BaPb2Br3I3 [P-6] by PBEsol (remark: doubtful: the cell and its end members may not have kept one structure) -> enthalpy of mixing ΔH_mix from the P-62m end members BaBrI and PbBrI 8.055 meV/atom
hexagonal PbBa2Br3I3 [P-62m, hexagonal] by r2SCAN (remark: doubtful: the cell and its end members may not have kept one structure) -> enthalpy of mixing ΔH_mix from the P-62m end members BaBrI and PbBrI 11.30 meV/atom